First-principles data

Compound, Case, Method, Remark, Coadsorption energy E_coads of both reactant molecules (negative = bound) [eV], Reaction energy ΔEr (free reactants → free products) [eV], Overall reaction energy at the best site identified (reactants and products both separated) [eV], Relative energy of the adsorbed product state (separated reactants = 0) [eV], Combined desorption energy of the two volatile products [eV]
amorphous SiO2 with 4.1 F per nm², "etch step (*O)SiF3 + HF(g) + HF(g) → *OH + HF(g) + SiF4(g) (HF breaking the last Si-O back bond, with a second HF as the proton's relay; once the site has reacted with 1 HF), at the Si that starts bonded to F at 1.56, F at 1.57, F at 1.57 and O at 1.61 Å, whose 1.61 Å bond breaks, 1.45 nm² cell", r²SCAN+rVV10, "not checked against measurements; one patch of a glass that a learned potential made; one site of one small amorphous model; the surface is metastable, as it has a lower form", -0.85, -0.20, -0.26, -1.00, 0.80